DFT results

SCAN gives the v(W) (q = 0) defect (site 1 of 2) in MoW3Si8 (space group #10) (24-atom simulation cell, with respect to the elemental phases) (remark: doubtful: it includes the strain energy of another functional's geometry) a formation energy of 3.42 eV.
r²SCAN+D3(BJ)-ATM+SOC gives the v(Nb) (q = 0) defect in AlNbN2 (space group #164) (+2.4% biaxial epitaxial strain on (0001) (ordered-phase indexing), 36-atom simulation cell, elemental phases as reference) (remark: doubtful: it includes the strain energy of another functional's geometry) a formation energy of 1.69 eV.
r²SCAN+rVV10 predicts that a neutral S vacancy in Ga4Se3S (space group P3m1) (32-atom cell, from the pure elements) (remark: doubtful: it includes the strain energy of another functional's geometry) has a formation energy of 3.69 eV.
PBE predicts that a neutral Si-on-Ge antisite (site 1 of 5) in SiGe (space group Cm) (30-atom cell, Ge-rich) has a formation energy of -0.06 eV.
MACE-MPA-0 (machine-learned potential) gives the H(i) (q = 0) defect in NbTaLi2O6 (space group #146) (40-atom simulation cell, with respect to the elemental phases) a formation energy of 0.19 eV.
SevenNet-l3i5 (machine-learned potential) predicts that a neutral O vacancy (site 4 of 6) in Ga3AlO6 (space group Cm) (30-atom cell, from the pure elements) has a formation energy of 5.14 eV.
WC predicts that the H(i) (q = 0) defect in NbVCN (space group #156) ((0001) biaxial strain ε = -1.5%, 36-atom cell, relative to the pure elements) (remark: doubtful: it includes the strain energy of another functional's geometry) has a formation energy of 1.11 eV.
r2SCAN predicts that a neutral O vacancy (site 4 of 4) in Ca3ZnCu2O6 (space group P2/m) (24-atom cell, from the pure elements) has a formation energy of 2.73 eV.
PBEsol predicts that the v(S) (q = 0) defect in ZnHgSSe (space group #160) (28-atom simulation cell, with respect to the elemental phases) has a formation energy of 1.44 eV.
SCAN predicts that a neutral Mg vacancy (site 1 of 2) in Mg2SnSiN4 (space group I-4) (32-atom cell, from the pure elements) (remark: doubtful: it includes the strain energy of another functional's geometry) has a formation energy of 5.70 eV.
PBE predicts that a neutral C-on-Ge antisite (next to 3 C) in Ge3C (space group R3m) (28-atom cell, Ge-rich) (remark: doubtful: it includes the strain energy of another functional's geometry) has a formation energy of 1.84 eV.
PW91 gives the Te(Ge) (q = 0) defect in rhombohedral germanium monotelluride (Te-rich chemical potentials, 32 atoms per supercell, biaxial ε_∥ = -1.6% in (0001)) (remark: doubtful: it includes the strain energy of another functional's geometry) a formation energy of 1.23 eV.
MACE-MPA-0 (machine-learned potential) predicts that a neutral N vacancy (next to 1 Al and 3 Ga) in GaAlN2 (space group P3m1) (36-atom cell, from the pure elements) has a formation energy of 3.69 eV.
SevenNet-0+D3(BJ) (machine-learned potential) gives a neutral H interstitial in BaZrO3 (space group I4/mcm) (30-atom cell, from the pure elements) (remark: doubtful) a formation energy of 1.02 eV.
SevenNet-l3i5 (machine-learned potential) gives the H(i) (q = 0) defect in rutile-type rhodium dioxide (24-atom supercell, O-rich conditions) a formation energy of -0.98 eV.
PET-MAD-S 1.6 (machine-learned potential) predicts that the Si(C) (q = 0) defect (next to 1 Si and 3 Ta) in TaSiC2 (space group #186) (32-atom simulation cell, with respect to the elemental phases) has a formation energy of 3.87 eV.
r2SCAN gives a neutral O vacancy (3-fold site) in ZrO2 (space group Pca21) (24-atom cell, O-rich) (remark: doubtful: it includes the strain energy of another functional's geometry) a formation energy of 6.54 eV.
PBEsol gives a neutral H interstitial in cubic SrF2 (space group Fm-3m) (24-atom cell, F-rich) a formation energy of 2.36 eV.
r2SCAN predicts that the v(Fe) (q = 0) defect in tetrataenite (FeNi) (32-atom supercell, Fe-rich conditions) has a formation energy of 2.03 eV.
rev-vdW-DF2 predicts that the Sb(Te) (q = 0) defect in LiSbTe2 (space group #164) (36-atom simulation cell, with respect to the elemental phases) (remark: doubtful) has a formation energy of 0.76 eV.
PBE+D4 predicts that the v(Ga) (q = 0) defect (site 1 of 3) in Ga7Te10 (space group #155) (34-atom supercell, Te-rich conditions) (remark: doubtful: it includes the strain energy of another functional's geometry) has a formation energy of 1.50 eV.
LDA predicts that the Va(Mo) (q = 0) defect in RuMoV2 (space group #225) (32-atom simulation cell, with respect to the elemental phases) (remark: doubtful: it includes the strain energy of another functional's geometry) has a formation energy of 2.75 eV.
PW91 predicts that the v(N) (q = 0) defect (site 5 of 6) in AlIn5N6 (space group #156) (36-atom simulation cell, with respect to the elemental phases) (remark: doubtful: it includes the strain energy of another functional's geometry) has a formation energy of 1.64 eV.
optB88-vdW predicts that a neutral Au-on-In antisite (4-fold site) in RbAu4In6 (space group P-6m2) (33-atom cell, from the pure elements) (remark: doubtful: it includes the strain energy of another functional's geometry) has a formation energy of 0.23 eV.
r2SCAN predicts that the v(C) (q = 0) defect (site 2 of 4) in SnSi3C4 (space group #156) (32-atom simulation cell, with respect to the elemental phases) (remark: doubtful: it includes the strain energy of another functional's geometry) has a formation energy of 0.49 eV.
MACE-MPA-0 (machine-learned potential) predicts that a neutral Sb vacancy (next to 6 Te) in GeSb2S2Te2 (space group R3m) (28-atom cell, from the pure elements) (remark: doubtful: it includes the strain energy of another functional's geometry) has a formation energy of 0.51 eV.
r2SCAN gives the Al(B) (q = 0) defect in AlBSb2 (space group #160) (28-atom simulation cell, with respect to the elemental phases) a formation energy of -1.84 eV.
r2SCAN gives the H(i) (q = 0) defect in Zr7HfN8 (space group #12) (32-atom simulation cell, with respect to the elemental phases) a formation energy of 1.33 eV.
SevenNet-l3i5+D3(BJ) (machine-learned potential) gives the v(Cs) (q = 0) defect in paraelectric CDP (32-atom simulation cell, with respect to the elemental phases) a formation energy of 5.05 eV.
r2SCAN predicts that the v(Si) (q = 0) defect (site 6 of 14) in SnSi7 (space group #6) (32-atom supercell, Sn-rich conditions) (remark: doubtful: it includes the strain energy of another functional's geometry) has a formation energy of 2.37 eV.
rev-vdW-DF2 predicts that a neutral Li interstitial in GeSi7 (space group R3m) (32-atom cell, Si-rich) (remark: doubtful: it includes the strain energy of another functional's geometry) has a formation energy of 0.39 eV.
SevenNet-0 (machine-learned potential) gives the v(Zn) (q = 0) defect (site 3 of 3) in Zn3HgS4 (space group #6) (+2% biaxial strain in the (010) plane ({11-20} of the parent hexagonal lattice), 32-atom supercell, relative to the pure elements) a formation energy of 2.86 eV.